{"formula": "CuTlF4", "sg": "R-3m, #166", "xc": "GGA-PBEsol", "lattice parameter a [Å]": 4.013, "length of lattice vector c [Å]": 16.65, "crystal density [g/cm³]": 7.375, "average nearest-neighbour interatomic distance [Å]": 2.099}